Simulation summary

formula; space group; system; theory; remark; result
Sc2VN3; Immm; -; r²SCAN; -; "site magnetic moment (max.) 1.27 μ_B; magnetization 0.00 T; spin polarization ratio at the Fermi energy (absolute value) 0.00 %; energy of the lowest non-ferromagnetic order relative to the ferromagnetic state -107.7 meV per magnetic atom"
F₇Fe₃O; P2/m; -; r2SCAN+U; -; volume 12.7 Å^3/atom
CaO₆P₂Ti; P312; -; r2SCAN+U; -; "site magnetic moment (max.) 1.38 μ_B; magnetization 0.00 T; energy of the lowest non-ferromagnetic order relative to the ferromagnetic state -3 meV per magnetic atom"
GePtY; Pnma; reaction: uptake_N2; the RPA on a reaction (on r2SCAN's orbitals); -; RPA energy released on N₂ uptake 2.22 eV per molecule
Cr2InAs3; Pmm2; -; r2SCAN+rVV10; -; enthalpy of formation -0.32 eV per atom
ZnBe2Se3; I-4m2; -; r2SCAN+rVV10; -; net magnetic moment μ 0.00 μB per atom
CuIrO₄; P2₁/c; -; r²SCAN; -; net magnetic moment μ 0.00 μB per atom
CrFe₂P₃(001) surface; P2₁/c; -; r²SCAN; -; γ_surf 1.74 J/m²
Cr2MnC; Pnma; -; r²SCAN; the magnetic order is undecided; "site magnetic moment (max.) 2.56 μ_B; magnetization 0.25 T; spin polarization ratio at the Fermi energy (absolute value) 28 %; energy of the lowest non-ferromagnetic order relative to the ferromagnetic state 4 meV per magnetic atom"
AsMn₄Po₂; I4/mmm; -; r²SCAN; -; energy of the lowest non-ferromagnetic order relative to the ferromagnetic state -278 meV per magnetic atom
HfN₃Ta(101) surface; Pnma; -; r²SCAN; -; γ_surf 2.02 J/m²
Mg₃N₄Sc₂; P3̄m1; -; r²SCAN; -; "ρ_calc 3.38 g cm⁻³; crystal binding energy relative to isolated atoms 4.80 eV per atom"
C₃CrMo₃; Pca2₁; -; r²SCAN; -; "ρ_calc 8.35 g cm⁻³; energy relative to competing phases 91 meV/atom; crystal binding energy relative to isolated atoms 6.22 eV per atom; total density of states (TDOS) at EF 0.42 per eV per atom"
V₂Si₃C₃H₂S₄; P3m1; -; r²SCAN; the magnetic order is undecided; "site magnetic moment (max.) 0.74 μ_B; magnetization 0.00 T; spin polarization ratio at the Fermi energy (absolute value) 2 %; energy of the lowest non-ferromagnetic order relative to the ferromagnetic state -1 meV per magnetic atom"
CaFeO₄Ru; Pmmn; -; r2SCAN+U; -; net magnetic moment μ 0.00 μB per atom
YHf3N5; Cmcm; -; r²SCAN; -; net magnetic moment μ 0.00 μB per atom